DFT results

Formula; System; Method; Zero-point vibrational energy (ZPVE) [eV]
gaseous YCp2Br⁺; doublet, cation of: bromobis(cyclopentadienyl)yttrium; ωB97X-D3(BJ); 4.593
gaseous YCl2(NHtBu); name: (tert-butylamido)dichloroyttrium; ωB97X-D3(BJ); 3.810
gaseous Cr(C2H4)(CO)4⁻; doublet, anion of: tetracarbonyl(ethylene)chromium; ωB97X-D3(BJ); 2.369
gaseous Ti(NMe2)3(SMe)⁻; doublet, anion of: tris(dimethylamido)(methanethiolato)titanium; ωB97X-D3(BJ); 7.660